First-principles data

* CuIn [P4/mmm], started as Cmmm: LDA (remark: doubtful: it includes the strain energy of another functional's geometry) energy relative to the P4/mmm structure -0.44 meV/atom
* Mg2CdZnO4 [Pm]: HSE06@PBE computed smallest direct gap 2.765 eV